Simulation summary

According to r2SCAN, the Ru interstitial (Ru_i) in zircon-type hafnium(IV) silicate has a minimum Ru–O interatomic distance in charge state -4 of 2.15 angstrom.